According to B2GP-PLYP-D3(BJ)//ωB97X-D3(BJ), dissociative electron ionisation of an isolated InBrI molecule into InBr⁺, atomic iodine and 2 outgoing electrons (remark: not checked against measurements) has a thermodynamic energy threshold E$_{thr}$ at 0 K of 10.13 eV.

At the r²SCAN level, slip by 1/3[1-100] on (0001) in CdS (P63mc) (in the glide set, under 2% tensile biaxial strain in the plane) shows a magnitude of the slip vector of 2.452 Å.

At the r2SCAN+rVV10 level, ZrO$_2$:Ga,Sc (P21/c monoclinic), Ga on 6.25% and Sc on 6.25% of cation sites, compensating vacancies on 3.12% of O sites (zero pressure, one Zr$_{28}$Ga$_2$Sc$_2$O$_{62}$ SQS) (remark: not checked against measurements) shows a VRH bulk modulus of 175 GPa and a shear modulus (Voigt–Reuss–Hill average) of 85 GPa.

At the r2SCAN-D4/SMD//B3LYP-D4 level, aqueous-phase OH⁻-induced scission of the silicon–nitrogen bond in SiH$_2$(NH$_2$)-NHSiH$_3$ (a cluster representing hydrogen-rich nitride or polysilazane) (3 extra explicit H2O, [etchant] = 1 M, associative pathway) (remark: this method missed its lab check; ωB97M-V's Si-N barriers are far below those from measured etch rates) shows an overall free-energy barrier ΔG‡ (25 °C, largest climb from the reactants or any earlier minimum) of 44.0 kJ/mol and a decadic logarithm of the Eyring–Polanyi rate per bond in s⁻¹ at 25 °C with etchant at 1 mol dm⁻³ of 5.1.

According to r2SCAN+rVV10, a Mo atom (bonded to O and 4 Cl, and to Si and Ni of the surface) of intact adsorbed MoOCl4 on bare NiSi(010), in the setting Pnma, whose b is the shortest axis (coverage 0.89 per nm²) (remark: the thin slab distorts; the surface is metastable, as it has a lower form; at best metastable, as a reacted form is lower) has a bond length d(Mo-O) of 1.84 Å, a shortest Mo–Cl bond of 2.31 Å, a longest Mo–Cl bond length of 2.65 Å, a molybdenum–silicon bond distance to the surface of 2.54 Å, a molybdenum–nickel bond distance to the surface of 2.76 Å and a height above the topmost non-hydrogen atom of the adsorbate-free surface of 2.0 Å.

At the HSE06 + Boltzmann transport with a constant mean free path level, Heusler CuAuZn$_2$ (crystal structure from r2SCAN) (remark: the same calculation in r2SCAN missed its lab check; the lattice has imaginary phonons at 295 K in one or more functionals) shows an apparent carrier density 1/(e·abs(⟨R$_H$⟩)) at 295 K of 12.2 ×10²² cm⁻³ and a μ$_H$(295 K) per nm of mean free path of 0.634 cm² V⁻¹ s⁻¹.

According to r2SCAN+rVV10, the band of the antisymmetric Mo-N stretch of NH2 bonded to two Mo (one mode per cell) at the reacting site after the step NH3 → NH2* + H* (NH3 dissociates at a bond to H) on pristine Mo(110) slab (1.1 nm² supercell) (remark: the product may have lower forms) has a ⟨d⟩ of the stretching bonds of 2.171 Å and a bond-projected interatomic force constant in Cartesian coordinates of 7.6 eV/Å².

According to r2SCAN+rVV10, one Xe atom in sp²-bonded a-BN (at rest in the lowest-energy site of one cell, centered 2.82 Å from the nearest atom of the pristine glass, shortest contact Xe–N 3.09 Å) (remark: the glass is a bond-switching model) has a xenon partial charge from Bader analysis of 0.05 e, a greatest distance moved by any atom of the glass of 0.28 Å and an E$_{strain}$ (glass) of 0.20 eV.

According to PBEsol, rock salt AlN with Ca on 4.17% of the cation sites and O on 4.17% of the anion sites (stress-free, one quasi-random Al46Ca2N46O2 cell) (remark: the same calculation in r2SCAN+rVV10 missed its lab check) has an energy referenced to the wurtzite polymorph of 223.8 meV per formula unit.

According to r²SCAN, an O atom (bonded to 4 Zn; 3.55 Å from the defect) at interstitial H (charge +1; as a hydroxyl; nearest metals Zn at 2.4 Å, Zn at 2.6 Å, Zn at 2.6 Å, Zn at 3.0 Å and Ga at 3.0 Å) in amorphous gallium-zinc oxide (1:5 Ga:Zn) (remark: not checked against measurements; a learned potential made the glass; without the cell's charged background, about 0.2 eV higher per unit of positive charge; with the core hole its sign may differ) has an O 1s binding energy shift in the initial-state approximation, relative to the O mean in the pristine film of -0.25 eV and an O 1s binding energy shift in the initial-state approximation, relative to the same atom without the defect of 0.04 eV.

At the ωB97X-D3(BJ) level, the product complex of the gas-phase ligand exchange IrCl3 + BH3 → IrHCl2 + BH2Cl (triplet) shows a Mayer bond order of the additional Cl–B bond between the two reactants of 0.79, a total Hirshfeld charge of the reactant 1 fragment of 0.05 e and a fragment spin population of reactant 1 of 1.82.

According to PBEsol, Co at the Σ5 (210)[001] symmetric tilt grain boundary in fcc Cu (substituting for Cu, 3.5 solute atoms per nm²) (remark: the solute's site lies off the boundary plane) has a Co impurity moment of 1.45 μB.